Calculated properties

Calculations on the (10-10) face of La2Cu6P3 in P-62m (18.5 Å film) with PET-OMat-S (machine-learned potential) yield a surface energy σ of 0.88 J m-2.
With DFT (LDA), we obtain for a Ga-on-Ni substitution (site 6 of 6) in FeCoNi3 in P3m1 (16.7% Ga) a density of states within about 0.4 eV of the Fermi energy of 1.299 states/eV per atom, a spin polarization P close to the Fermi level of -27.79 %, a total magnetization of the cell of 9.131 μB and a maximum local spin moment of 2.270 μB.
Calculations on a neutral S vacancy (6-fold site) in Mg6CrS8 in Fm-3m (30-atom cell) with DFT-PBEsol yield a density of states within about 0.4 eV of the Fermi energy of 0.085 states/eV per atom, a spin polarization P close to the Fermi level of 94.46 %, a total magnetization of the cell of 6 μB and a maximum local spin moment of 2.752 μB.
Calculations on SnPt3S8 in P-3m1 with TASK yield a hole conductivity effective mass (directional harmonic mean) of 1.017 m₀.
With DFT (r2SCAN), we obtain for the (100) face of MgTl2SiSe4 in I-42m (11.9 Å film) a calculated E_g^dir of 1.270 eV.
With hybrid DFT (HSE06), we obtain for the (110) face of Nb3Ag2 in I4/mmm (4.7 Å film) a density of states within about 0.2 eV of the Fermi energy of 0.648 states/eV per atom.
With DFT (r2SCAN), we obtain for AgBiF4 in P4/mmm a mean atomic volume of 15.2 Å³/atom.
Calculations on the (001) face of YIrO4 in P21/c (10.8 Å film) with DFT (r2SCAN) yield a surface energy σ of 1.34 J m-2.
Calculations on neutral Mo on the Ta site (site 4 of 5) in Ta7Mo in Pmmm (32-atom cell) with r2SCAN+D3(BJ)-ATM yield a density of states within about 0.4 eV of the Fermi energy of 1.074 states/eV per atom.
Calculations on ScAlAs2S8 in P-4 with PET-OMat-S (machine-learned potential) (remark: doubtful: the cell and its end members may not have kept one structure) yield an E_mix (ref. ScAsS4 and AlAsS4, both I-4) of 7.940 meV/atom.
Calculations on Te substituting for I (site 1 of 2) in RbKPb2I6 in R3 (1 in 18) with PBEsol+D3(BJ) yield a total magnetization of the cell of 0.986 μB and a maximum local spin moment of 0.332 μB.
Calculations on Sc3GaO in Cmcm with DFT (LDA) (remark: doubtful: it includes the strain energy of another functional's geometry) yield a formation energy from the elements of -1.77 eV/atom.
Calculations on neutral interstitial Cu in rhabdophane-type LaPO4 (36-atom cell) with hybrid DFT (HSE06) yield a calculated widest gap in the density of states around E_F of 1.637 eV, a calculated highest occupied to lowest unoccupied eigenvalue gap of 1.539 eV, a total magnetization of the cell of 1 μB and a maximum local spin moment of 0.153 μB. In experiments on undoped LaPO4 (P21/c), the band gap is 8.7 eV.
Calculations on a Ru-on-Co substitution in CoAuSn2 in P-3m1 (1 in 9) with PET-OMat-S (machine-learned potential) yield a substitution energy E_sub of 0.22 eV.
With SevenNet-l3i5 (machine-learned potential), we obtain for an Ir-on-Cu substitution (site 1 of 2) in kesterite Cu2ZnSnSe4 in I-4 (1 in 10) a substitution energy E_sub of 2.27 eV.
With MACE-MPA-0 (machine-learned potential), we obtain for NaBa4Ta3O12 in Im-3m a bulk modulus of 121 GPa.
Calculations on a Rb-on-Ba substitution in BaAgAsTe3 in P21/m (1 in 4) with DFT (r2SCAN) yield a cell length a of 9.106 angstrom, a lattice constant b of 4.405 angstrom, a c of 10.11 angstrom, a mean distance between the dopant and its 10 nearest neighbours of 3.736 angstrom and a lattice volume change on a per-atom basis of 2.535 %.
Calculations on the (001) face of Pd6Au5Al in Immm (12.4 Å film) with DFT (r2SCAN) yield an average nearest-neighbor distance of 2.640 angstrom, a vertical distance between the film's topmost and bottommost nuclei of 11.12 angstrom and a shortest interatomic distance of 2.515 angstrom.
With hybrid DFT (HSE06), we obtain for a (110)-cut slab of MnBiO4 (about 8 Å thick (on the ordered crystal's own axes)) a magnetic moment per atom of 0.33 μ_B/atom.
With N12, we obtain for CaNi2O5 in Pmmn a density of states within about 0.4 eV of the Fermi energy of 0.454 states/eV per atom, a spin polarization P close to the Fermi level of -9.57 % and a maximum local spin moment of 0.574 μB.
Calculations on BaZnSe2 in P42/m with PET-OMat-S (machine-learned potential) yield a mean atomic volume of 36.6 Å³/atom.
Calculations on Ge substituting for Pd in PdAl in P213 (1 in 16) with rVV10 (remark: doubtful: it includes the strain energy of another functional's geometry) yield a substitution energy E_sub of 2.39 eV.
With AM05, we obtain for a neutral Zn vacancy (site 4 of 5) in Y2NiZn7 in P-4m2 (30-atom cell, from the pure elements) (remark: doubtful: it includes the strain energy of another functional's geometry) an E_form of 1.00 eV.
Calculations on Cr2Rh5 in C2/c with MACE-MPA-0 (machine-learned potential) yield a formation energy from the elements of -0.09 eV/atom.